{"formula": "gaseous CoCl2⁻", "case": "triplet, anion of: cobalt dichloride", "xc": "ωB97X-D3(BJ)", "ω_harm (mode 1 of 4, numbered by increasing wavenumber) [cm^-1]": 101, "ω_harm (mode 2 of 4, numbered by increasing wavenumber) [cm^-1]": 103, "ω_harm (mode 3 of 4, numbered by increasing wavenumber) [cm^-1]": 283, "ω_harm (mode 4 of 4, numbered by increasing wavenumber) [cm^-1]": 395}
{"formula": "second transition state in the aqueous cleavage of the In-P bond of InCl2(H2O)-PH2 (a cluster model of InP) by acid hydrolysis with H3O⁺", "case": "3 further explicit waters, etchant at 1 mol/L, hydrolysis; at this point: In-P breaks", "xc": "B3LYP-D4/C-PCM", "d(In–P) for the bond to the leaving group [Å]": 3.817, "imaginary-mode frequency ν_i (magnitude) [cm^-1]": 46}
{"formula": "amorphous SiO2 with 4.1 OH per 100 Å² of surface", "case": "reaction Mo(CO)6 → Mo(CO)5* + CO at a full inhibitor layer of 2,2,6,6-tetramethyl-3,5-heptanedione (enol) (bound by Hthd + OH* → C11H19O2* + H2O; 1.4 per nm²), 1.45 nm² cell", "xc": "rev-vdW-DF2//r2SCAN+rVV10", "remark": "not checked against measurements; one patch of a glass that a learned potential made; the reference layer relaxed to a lower form; the slab has a lower form", "reaction energy from the separated reactants to the adsorbed products [eV]": 0.99}
{"formula": "4H-carborundum", "case": "titanium incorporated on the silicon sublattice paired with a vacant silicon site, 4H polytype, charge -3, spin 1/2, on the hexagonal site of Si and the quasi-cubic site of Si, about C1 symmetry, nucleus: C with 3 Si at 1.83 Å, with the most spin", "xc": "r2SCAN on HSE06 geometries", "N↑ − N↓ in the atom's Voronoi cell [electrons]": 0.673}